| Formula | Space group | Functional | Energy separation between the two highest valence bands [eV] |
|---|---|---|---|
| LiHoP4O12 | C2/c | DFT-r2SCAN | 0.00 |
| CsHgNbCl6 | P312 | r2SCAN+rVV10 | 1.55 |
| Tl2B2Se7 | C2/c | r2SCAN+rVV10 | 0.05 |
| C11H11ClN2O3 | P-1 | r2SCAN+rVV10 | 0.00 |